DFT results

* a-InGaZnO (In:Ga:Zn = 1:3:2), O atom (bonded to 2 Ga and 1 Zn; 3.02 Å from the defect) at an O vacancy (charge 0; the missing O was bonded to 1 Ga and 3 Zn; nearest metals Zn at 1.2 Å, Ga at 1.4 Å, Zn at 3.0 Å, Zn at 3.2 Å and Ga at 3.2 Å): DFT-r2SCAN (remark: not checked against measurements; a learned potential made the glass; includes a lasting rearrangement of the glass; with the core hole its sign may differ) initial-state O 1s core-level binding energy shift relative to the O average in the defect-free film -1.08 eV, O 1s BE shift (initial state only, same atom, defective minus pristine) -0.48 eV